Calculated properties

NaBiZr2O6 (R3), at 4 GPa
functional: LDA
conduction-band effective mass: 0.62 m_0

LaCuOSe (P4/nmm), +3% (001) biaxial strain, out-of-plane dimension fixed
functional: PBEsol
remark: without LO-TO splitting
highest-frequency Γ mode without LO–TO splitting: 408 1/cm

WPI, 2D form, ε_biax = -3% in plane
functional: r2SCAN
remark: doubtful
work function Φ: 2.88 eV

CdHgTe2 (P3m1)
functional: SevenNet-0 (machine-learned potential)
C44: 8.42 GPa
polycrystalline Poisson's ratio ν (Hill average): 0.372
longitudinal sound speed in the polycrystalline material: 2.696 km/s
polycrystalline shear wave velocity: 1.215 km/s
Θ_D (elastic): 122.8 K

Sn5C3 (P-43m)
functional: PW91
computed bandgap: 0.00 eV

BSb, 2D form, ε_biax = +3.6% in plane
functional: HSE06
computed bandgap: 0.69 eV

TaN (P63/mmc), -1.5% (11-20) biaxial strain, out-of-plane dimension fixed
functional: PBE
N(E) within ~0.2 eV of E_F: 0.164 states/eV per atom
mean Fermi velocity ⟨v_F⟩: 4.444 10⁵ m/s
strain energy: 12.71 meV atom⁻¹
average in-plane stress (tensile positive): -12.95 GPa

MgCd2ZnTe4 (P3m1)
functional: PBEsol
C13: 27.43 GPa
C33: 73.90 GPa
C44: 11.66 GPa
polycrystalline Poisson's ratio ν (Hill average): 0.345
longitudinal sound speed in the polycrystalline material: 3.370 km/s
polycrystalline shear wave velocity: 1.638 km/s

HgZnSSe (P3m1)
functional: LAK
E_f: -0.47 eV per atom

WMo3S3Se5 (P3m1)
functional: PET-OMat-S+D3(BJ) (machine-learned potential)
volume: 18.9 Å3/atom

ordered WSe0.5Te1.5 (Pm), +3% strain applied along the [010] axis
functional: r2SCAN+D3(BJ)
unit-cell edge length a: 6.156 Å
b: 3.540 Å
unit-cell edge length c: 13.86 Å
density ρ: 9.134 g/cm3
⟨d_NN⟩: 2.684 Å
minimum distance from Se to its nearest neighbors: 2.518 Å

ordered W0.75Mo0.25Te2 (Pmm2), (010) biaxial strain, ε = +3%
functional: rev-vdW-DF2
longest Mo–neighbour distance in the first coordination sphere: 2.756 Å
lattice strain Δd/d_0 of the (010) planes: -1.500 %

HfZrSnO6 (P3m1), external pressure of 7.5 GPa
functional: PET-OMat-S (machine-learned potential)
volume: 10.8 Å3/atom

FeTaO4 (Cmmm)
functional: LDA
remark: not the ground state
magnetization M: 0.80 μB/atom

zinc-blende GaN (F-43m)
functional: GW (G0W0@LDA)
computed lowest direct bandgap: 3.060 eV
measured: band gap 3.23 eV (cubic, 300 K)

SnSi3 (P3m1), +1.6% biaxial strain in the (0001) plane
functional: WC
computed bandgap: 0.00 eV

double perovskite Cs2AgInF6 (Fm-3m)
functional: r2SCAN+D3(BJ)+SOC
volume: 18.3 Å3/atom

Ba3Sn2TiO9 (P4/mmm)
functional: BLYP
conduction-band effective mass: 0.23 m_0

ScVSiGe (Pmc21), (100) biaxial strain, ε = -0.8%
functional: PBEsol
longest Sc–neighbour distance in the first coordination sphere: 2.830 Å
lattice strain Δd/d_0 of the (100) planes: 0.716 %

TiSn2Se6, 2D form
functional: LAK
remark: doubtful: the result may owe much to the strain of another method's geometry
EA: 5.68 eV

Li2NbBiO6 (R3), (0001) biaxial strain, ε = +1.5%
functional: MACE-MPA-0 (machine-learned potential)
strain energy: 3.772 meV atom⁻¹
average in-plane stress (tensile positive): 3.162 GPa

CsKHfF6 (P3m1), (0001) biaxial strain, ε = +1.2%
functional: PBE
volume: 19.1 Å3/atom

Ge3SSeTe (Cm), sheared by +2.25% between the [010] and [001] axes
functional: PBE0@PBE
computed lowest direct bandgap: 1.470 eV

chalcopyrite MgSiAs2
functional: PBE
volume: 24.1 Å3/atom

PbCl2, 2D form, uniaxial strain of +1% parallel to the shortest primitive vector
functional: HSE06
EA: 3.89 eV

TaSi2CGe2 (P3m1)
functional: PBEsol
N(E) within ~0.2 eV of E_F: 0.339 states/eV per atom

MoSiC2 (P63mc)
functional: PET-OMat-S (machine-learned potential)
Hill-averaged shear modulus G_H: 70.35 GPa
Young's modulus (Voigt–Reuss–Hill average): 189.1 GPa
C11: 283.2 GPa
C12: 156.2 GPa
C13: 137.4 GPa
C33: 408.2 GPa

Mg2SnGeO6 (R3)
functional: PBE
computed lowest direct bandgap: 2.445 eV

HfNbN2 (P4/mmm)
functional: PBEsol
lowest zone-center optical phonon frequency (negative if imaginary): 114.2 1/cm

Ba2CaHf3O9 (P4/mmm)
functional: PBE
density ρ: 7.602 g/cm3
⟨d_NN⟩: 2.243 Å
unit-cell edge length a: 4.168 Å
unit-cell edge length c: 12.50 Å
average nearest-neighbor distance at the 6-coordinate Hf site: 2.084 Å

4H-SiC (P63mc), +2.4% biaxial strain in the (0001) plane, other dimensions held
functional: PBE
⟨d_NN⟩: 1.912 Å
minimum distance from Si to its nearest neighbors: 1.908 Å
longest Si–neighbour distance in the first coordination sphere: 1.933 Å

merenskyite (PdTe2), (0001) biaxial strain, ε = +3.6%
functional: PBEsol
lattice strain Δd/d_0 of the (0001) planes: -4.298 %